Computed values

Q: What does HSE06 give for SbI3Br2Cl6 [P-1]?
A: The calculated direct band gap is 1.84 eV.

Task: estimate the HSE06 result for TlKI₂ [C2/m, no. 12].
Answer: calculated direct band gap 3.65 eV

Q: What does HSE06 give for Hg₂NaO₂I [Cccm, no. 66]?
A: The calculated direct band gap is 3.45 eV.

Task: estimate the r2SCAN+U result for Mn₃K₄O₈ [Pn-3m, no. 224].
Answer: calculated direct band gap 2.70 eV